First-principles data

## NiZnBa₂O₅ (#38)
DFT (r2SCAN) results
calculated least direct gap: 1.44 eV